Simulation summary

r2SCAN+rVV10 with HSE06 band edges gives P-421m AgYTe2(001) on Pm-3m KHgF3(100) a valence band step from KHgF3 to AgYTe2 of 1.92 eV and a conduction band step from KHgF3 to AgYTe2 of 1.19 eV.
DFT (r2SCAN) predicts that Fe4YSi2 (Pnnm) has an area of the smallest interface cell matching the MgO(001) substrate to within 2% of 115 Å² and a misfit strain for the best simple lattice match to MgO(001) of 10.3 %.
r2SCAN+rVV10 gives a film of Pd5B2(100) on AlGaN2(100) [wurtzite (11-20)] (remark: this method failed a lab check: work of separation) a work of interfacial separation of 2.31 J/m2.
r2SCAN+rVV10 predicts that a (114)-oriented chalcopyrite SnBeAs2 surface has a γ_surf of 1.06 J/m2.